Simulation summary

HSE06 on r2SCAN+rVV10 geometries predicts that (Ca, Si) co-doped layered hexagonal GaN with 4.17% Ca and 4.17% Si on the cation sites, layers held flat (stress-free, Ga44Ca2Si2N48 SQS supercell, one configuration) (remark: this method missed its lab check) has a calculated band gap (counting any defect levels) of 2.7 eV.